Computed values

## Ge₃Si₄ (space group R3m, rhombohedral), P incorporated on the Si sublattice (P_Si) (site 3 of 8), 12.5% P doping
GFN1-xTB (tight binding) results
computed HOMO-LUMO gap: 0.000 eV

## ordered Ga₀.₅Al₀.₅N, thin (11-20)-oriented layer, ca. 8 Å thick, outermost gallium exchanged for scandium
DFT-PBEsol results
ionisation energy: 4.40 eV